## Cr5Pt3 (Cmmm)
r²SCAN results
magnetisation: 0.34 T
spin polarisation at Fermi level: 13 %

## B2Nb2Ni3 (Cmmm)
r²SCAN results
absorption of a small sphere in water (400 to 700 nm): 12 μm²/μm³
absorption of a small sphere in water (700 to 1350 nm): 3.7 μm²/μm³

## Sr6Bi2NS (Fm-3m)
r²SCAN+rVV10 results
nearest neighbours (Sr–N): 2.55 Å
nearest neighbours (Sr–S): 2.86 Å
nearest neighbours (Sr–Bi): 3.83 Å

## C12H23NO4 (Cc)
r²SCAN+rVV10 results
electron density of states mass: 9.0 m_e
effective density of conduction states at 300 K: 6.8e+20 per cm³
distance to the next conduction band: 0.11 eV
hole mass: 30 m_e
hole density of states mass: 19 m_e
effective density of valence states at 300 K: 2.1e+21 per cm³